Calculated properties

Calculations on a carbon dangling bond (three silicon neighbors) with added bromine near the interface between SiO2 and the polar faces of 4H-SiC (in the 4H-SiC, 1.0 Å away from interface 2 with SiO2, C face (000-1)) with HISS (remark: one site in one model; the site was built around H, so may be tight; a lower structure may be missing; not checked against measurements) yield a Br binding energy at fixed charge state q = 0 (free-atom reference, positive = bound) of 0.52 eV, an energy gained on binding a free Br atom with the Fermi level at the top of the 4H-SiC valence band of 0.52 eV, a Br removal energy referenced to the free atom at EF = (Ec + Ev)/2 of 4H-SiC (positive if bound) of 0.52 eV and an energy cost of removing the bound Br as a free atom with EF at the conduction band edge of 4H-SiC of -0.96 eV.
Calculations on a Si dangling bond (backed by two Si and one O) with added Br near the interface of SiO2 on Si0.75Ge0.25(001) strained to Si (0.8 Å into the Si0.75Ge0.25 from interface 2) with HSE06 hybrid DFT (remark: one site in one model; the site was built around H, so may be tight; a lower structure may be missing; not checked against measurements) yield a Br binding energy at fixed charge state q = 0 (free-atom reference, positive = bound) of 1.47 eV, an energy gain upon attaching an isolated bromine atom with the electron chemical potential at the VBM of Si0.75Ge0.25 of 1.16 eV, an E_bind(Br) (isolated-atom reference, exothermic positive, EF at midgap of Si0.75Ge0.25) of 1.47 eV and a BE w.r.t. free Br atom (positive = bound, EF at Si0.75Ge0.25 CB edge) of 1.47 eV.